With DFT-PBEsol, we obtain for Na2LiRh3O6 (space group C2/m, no. 12) a computed E_g (direct) of 1.313 eV.
Calculations on the (010) surface of Cd3ZnS2Se2 (space group Cm, no. 8) (4.1 Å film) with DFT (LDA) yield an ionisation energy of 6.17 eV.
With rVV10, we obtain for bismuth replacing germanium (site 2 of 7) in Ge7C (space group P3m1, no. 156) (14.3% Bi) a density of electronic states g(E) within roughly 0.4 eV on either side of the Fermi level of 0.352 states/eV per atom.
With DFT-r2SCAN, we obtain for TaSnS2 (space group P63/mmc) (remark: doubtful) a density of electronic states g(E) within roughly 0.4 eV on either side of the Fermi level of 0.237 states/eV per atom.
With DFT-PBEsol, we obtain for a neutral Ge vacancy (next to 4 Hf, 2 Si and 2 Ti) in HfTiSi3Ge (space group Cm) (24-atom cell) a density of electronic states g(E) within roughly 0.4 eV on either side of the Fermi level of 0.313 states/eV per atom.
Calculations on the (001) surface of rock-salt strontium sulfide (8.9 Å film) with DFT (LDA) yield a computed E_g (direct) of 2.306 eV. In the lab, bulk SrS (NaCl structure, Fm-3m) shows a smallest direct gap of 4.83 eV (2 K, at X).
With PET-OMat-S (machine-learned potential), we obtain for a neutral missing chlorine atom in La2CCl (space group R-3m, no. 166) (28-atom cell, from the pure elements) a defect formation enthalpy ΔH_f of 4.34 eV.
Calculations on a sheet of 1T-HfSe2 (space group P-3m1) (3 layers) with r2SCAN+rVV10 yield an ionisation energy of 5.81 eV.
With DFT-PBEsol, we obtain for bismuth replacing titanium in titanium orthosilicate (space group F-43m, no. 216) (1 in 4) a total spin moment per cell of 0.999 μB and a maximum local spin moment of 0.196 μB.
Calculations on a neutral missing gallium atom (next to 2 As and 2 P) in ordered GaP0.5As0.5 (space group C2, no. 5) (36-atom cell, from the pure elements) with DFT (LDA) (remark: doubtful: it includes the strain energy of another functional's geometry) yield a defect formation enthalpy ΔH_f of 3.92 eV.
Calculations on molybdenum replacing niobium in HfNbW2C3 (space group R3m, no. 160) (1 in 4) with optB88-vdW yield a density of electronic states g(E) within roughly 0.4 eV on either side of the Fermi level of 0.341 states/eV per atom.
Calculations on the (11-20) surface of Ga2CS (space group R3m) (5.3 Å film) with DFT-PBEsol yield an electron affinity of 4.57 eV.